Calculated properties

At the LDA level, ZrHfS3Te (P3m1) shows a ΔE_f of -1.50 eV atom⁻¹.